First-principles data

Within r2SCAN meta-GGA, Ti substituting for Zr in ZrNiGe2 in P4/nmm (1 in 8) is found to have a density of states within about 0.4 eV of the Fermi level of 0.633 states/eV per atom.

Within DFT (PBEsol), orthorhombic ordered In₀.₇₅Ga₀.₂₅P₀.₇₅Sb₀.₂₅ in Amm2, No. 38 is found to have an elastic Debye temperature of 281.1 K.

Within BLYP, the (110) surface of Nb4VRu in P4/mmm (11.2 Å film) (remark: doubtful) is found to have a density of states within about 0.2 eV of the Fermi level of 1.083 states/eV per atom.

I_S (site 1 of 4) in 6R-tantalum disulfide (doped with 2.78% iodine) was studied in rVV10 (remark: doubtful: the cells may differ in a second way, such as a distortion that only some of them made, so their differences needn't come from the stated change), where its density of states within about 0.4 eV of the Fermi level equals 0.503 states/eV per atom.

the (110) tetragonal Al₃NbRh₂ surface in P4/mmm, No. 123 (10.4 Å thick) was studied in rev-vdW-DF2 (remark: doubtful: it includes the strain energy of another functional's geometry), where its surface energy equals 2.11 J/m2.

Within HSE06 hybrid DFT, Sb_Se in orthorhombic SrSeO₃ (strontium selenite) in Pnma, No. 62 (doped with 25% antimony) (remark: doubtful: the k-mesh, or the interpolation on it, may be too coarse) is found to have a computed widest gap near the Fermi level of 1.321 eV, a net spin moment of the cell of 0.333 μB and a largest spin moment on one atom of 0.153 μB.

Within sX-LDA, GeNiTi half-Heusler is found to have a computed band gap of 0.18 eV.

V_S[0] in 2H-chromium disulfide (supercell of 24 atoms, under chromium-rich conditions) was studied in PET-OMat-S (machine-learned potential) (remark: doubtful: it includes the strain energy of another functional's geometry), where its defect formation energy equals 1.09 eV.